Calculated properties

1. the reaction CNH2* → NH2* + C* on Ru(0001): RPBE//rev-vdW-DF2 Ea from the adsorbed reactant 1.38 eV
2. SiHI₂(ads) → SiI₂(ads) + H(ads) on the Mo(111) surface: rev-vdW-DF2 (remark: this method missed its lab check; the path may rise further; only an estimate, as no saddle converged; further bonds break past the saddle) Ea from the adsorbed reactant 0.00 eV